Task: estimate the HSE06-D3//r2SCAN+rVV10 result for MoCl5 adsorbed on a freestanding MoS2 monolayer with one S vacancy per 16 top-layer S sites (adsorbed without dissociation, 0.72/nm²) (remark: not checked against measurements; the gap nearly closes, so it's sensitive to the cell and method; at best metastable, as a reacted form is lower in r2SCAN+rVV10).
Answer: adsorption energy (negative if bound) -0.96 eV

Task: estimate the RPBE-D3//r2SCAN+rVV10 result for InMe3 adsorbed on β-Si3N4(0001) with 6.0 Cl and 6.0 NH per nm² (adsorbed without dissociation, 0.67/nm²) (remark: not checked against measurements; at best metastable, as a reacted form is lower in r2SCAN+rVV10).
Answer: adsorption energy (negative if bound) -0.44 eV

Q: What does RPBE//rev-vdW-DF2 give for Ti(CH3)2Cp2 adsorbed on Si/Ti-terminated Ti5Si3(0001) (remark: the same calculation in rev-vdW-DF2 missed its lab check; the program warned about an electronic state)?
A: The adsorption energy (negative if bound) is -0.14 eV and the formation energy (against Ti(s), CH4(g) and H2(g)) is 13.18 eV.

Q: What does rev-vdW-DF2 give for SiH4 adsorbed on Si-terminated tetragonal MoSi2(112) precovered with 9.7 F per nm² (1.24 nm² cell) (remark: this method missed its lab check on clean surfaces; the surface itself rearranges; may include a further rebuilding of the surface)?
A: The adsorption energy (negative if bound) is -0.32 eV and the change in adsorption energy from the clean surface (positive if weaker) is -0.09 eV.

Q: What does HSE06-D3//r2SCAN+rVV10 give for CO on hydroxylated α-Al2O3(0001) (5.1 terminal OH, 5.1 bridging OH per nm²) (adsorbed without dissociation, 0.73/nm²) (remark: not checked against measurements)?
A: The adsorption energy (negative if bound) is -0.31 eV.

Q: What does optB88-vdW//rev-vdW-DF2 give for CH3 on Ru(10-15) + 2.4 Me-amd/nm² precoverage (1.69 nm² cell, Me-amd: N,N'-dimethylacetamidinate) (remark: the same calculation in rev-vdW-DF2 missed its lab check on clean surfaces)?
A: The adsorption energy (negative if bound) is -1.96 eV.

Task: estimate the HSE06-D3//r2SCAN+rVV10 result for MoO2Cl2 on clean tetragonal SrTiO3(001) with an outermost TiO2 layer (adsorbed without dissociation, 0.83/nm²) (remark: not checked against measurements; the real surface's reconstruction is left out; at best metastable, as a reacted form is lower in r2SCAN+rVV10).
Answer: adsorption energy (negative if bound) -3.09 eV

Q: What does optB88-vdW//rev-vdW-DF2 give for Pt(CH3)2(CO)2 adsorbed on Si-terminated PtSi(011) (axes b < a < c) precovered with 17.7 Pt per nm² (slab area 1.58 × 10⁻¹⁴ cm² per cell) (remark: the same calculation in rev-vdW-DF2 missed its lab check on clean surfaces; an adsorbed state may be short-lived; it may split as it lands)?
A: The adsorption energy (negative if bound) is -2.48 eV.

Task: estimate the vdW-DF2 result for ZnEt2 on the adsorbate-free Ag(111) surface (adsorbed without dissociation, 0.87/nm²) (remark: the same calculation in r2SCAN+rVV10 missed its lab check).
Answer: adsorption energy (negative if bound) -0.47 eV

Q: What does ωB97M-V//r2SCAN+rVV10 give for HNMe2 adsorbed on AlN(0001), with three F for every four top Al atoms (coverage 1.00 per nm², intact) (remark: not checked against measurements; the slab has an unscreened polarization field; a bond of the surface opens)?
A: The adsorption energy (negative if bound) is -2.51 eV.

Q: What does ωB97M-V//r2SCAN+rVV10 give for the N adatom on Br-terminated Si(100)(2×1), both atoms of each dimer bearing one Br (0.85/nm² coverage) (remark: not checked against measurements; distant slab atoms move, so it may depend on the cell's size; a bond of the surface opens)?
A: The adsorption energy (negative if bound) is -4.54 eV and the adsorption energy (against half a free N2 molecule) is 0.47 eV.

Task: estimate the RPBE//rev-vdW-DF2 result for AlCl* on Al/Rh-terminated RhAl(110) precovered with 8.9 O*/nm² (slab area 1.01 × 10⁻¹⁴ cm² per cell) (remark: the same calculation in rev-vdW-DF2 missed its lab check on clean surfaces; the surface itself rearranges; the layer rearranges into a higher form than its reference, and a lower one may exist; may include a further rebuilding of the surface).
Answer: adsorption energy (negative if bound) -3.98 eV and change in adsorption energy from the clean surface (positive if weaker) -1.31 eV

Task: estimate the r2SCAN+rVV10//rev-vdW-DF2 result for SiH3Cl adsorbed on Si-terminated Mo3Si(110) precovered with 3.7 PF3 per nm² (1.35 nm² cell) (remark: the same calculation in rev-vdW-DF2 missed its lab check on clean surfaces; the layer rearranges into a higher form than its reference, and a lower one may exist).
Answer: adsorption energy (negative if bound) -1.04 eV and change in adsorption energy from the clean surface (positive if weaker) 0.65 eV

Q: What does rev-vdW-DF2 give for Al(acac)(CH3)2/Cu(111) (acac: acetylacetonate) (remark: this method missed its lab check)?
A: The adsorption energy (negative if bound) is -0.72 eV and the formation energy (against Al(s), CH4(g), H2O(g) and H2(g)) is 3.95 eV.

Q: What does optB88-vdW//rev-vdW-DF2 give for EtCpH on Rh(100) (EtCpH: 1-ethylcyclopentadiene) (remark: the same calculation in rev-vdW-DF2 missed its lab check)?
A: The adsorption energy (negative if bound) is -2.60 eV and the formation energy (against CH4(g) and H2(g)) is 4.48 eV.

Task: estimate the RPBE//rev-vdW-DF2 result for MoOF4 on CO-precovered Mo(110) (10.7 CO/nm²) (slab area 1.12 × 10⁻¹⁴ cm² per cell) (remark: the same calculation in rev-vdW-DF2 missed its lab check on clean surfaces; a ligand has nearly left the adsorbed molecule).
Answer: adsorption energy (negative if bound) 1.05 eV

Q: What does rev-vdW-DF2//r2SCAN+rVV10 give for SiH3(NMe2) adsorbed on fluorinated anatase TiO2(001), with 4.7 terminal F per nm² (coverage 0.78 per nm², intact) (remark: not checked against measurements; the real surface's reconstruction is left out)?
A: The adsorption energy (negative if bound) is -1.03 eV.

Q: What does r2SCAN+rVV10//rev-vdW-DF2 give for ScI3 adsorbed on the mixed aluminum/scandium-terminated (111) face of Al3Sc already covered with 8.6 CH3 species per square nanometer (slab area 1.16 × 10⁻¹⁴ cm² per cell) (remark: the same calculation in rev-vdW-DF2 missed its lab check on clean surfaces)?
A: The adsorption energy (negative if bound) is -1.55 eV.

Task: estimate the r2SCAN+rVV10//rev-vdW-DF2 result for Si2Cl6* on Si-terminated C54-TiSi2(111) with 3.7 preadsorbed CH3CH(CH3)O* per nm² (slab area 1.36 × 10⁻¹⁴ cm² per cell) (remark: the same calculation in rev-vdW-DF2 missed its lab check on clean surfaces; the surface itself rearranges).
Answer: adsorption energy (negative if bound) -0.57 eV and change in adsorption energy from the clean surface (positive if weaker) -0.07 eV

Q: What does HSE06-D3//r2SCAN+rVV10 give for MgCp2 adsorbed on bare GaAs(110) (adsorbed without dissociation, 0.74/nm²) (remark: the same calculation in r2SCAN+rVV10 missed its lab check; partly dissociated, with a bond stretched by over 18%)?
A: The adsorption energy (negative if bound) is -1.30 eV.

Q: What does rev-vdW-DF2//r2SCAN+rVV10 give for Si2H6 on a fluorinated rutile SnO2(110) slab with 4.7 terminal and 4.7 bridging F per square nanometre (adsorbed without dissociation, 0.78/nm²) (remark: not checked against measurements; the gap nearly closes, so it's sensitive to the cell and method; depends on the slab's thickness; at best metastable, as a reacted form is lower in r2SCAN+rVV10)?
A: The adsorption energy (negative if bound) is -0.36 eV.

Q: What does optB88-vdW//rev-vdW-DF2 give for N2O adsorbed on Cl-precovered Ir(111) with 7.8 Cl atoms per nm² (slab area 1.03 × 10⁻¹⁴ cm² per cell) (remark: the same calculation in rev-vdW-DF2 missed its lab check on clean surfaces; the search may have missed a lower arrangement of the layer)?
A: The adsorption energy (negative if bound) is -0.23 eV.

Task: estimate the r2SCAN+rVV10//rev-vdW-DF2 result for CH3CH2CH2CH3 adsorbed on Al-terminated Ni2Al3(10-11) (remark: the same calculation in rev-vdW-DF2 missed its lab check).
Answer: adsorption energy (negative if bound) -0.39 eV and formation energy (against CH4(g) and H2(g)) 1.83 eV

Q: What does optB88-vdW//rev-vdW-DF2 give for a HCl adsorbate on Si-terminated NbSi2(10-12) bearing 9.1 Cl atoms nm⁻² (slab area 1.53 × 10⁻¹⁴ cm² per cell) (remark: the same calculation in rev-vdW-DF2 missed its lab check on clean surfaces; the surface itself rearranges; the layer rearranges into a lower form than its reference; the search may have missed a lower arrangement of the layer; may include a further rebuilding of the surface)?
A: The adsorption energy (negative if bound) is -0.20 eV and the change in adsorption energy from the clean surface (positive if weaker) is 0.07 eV.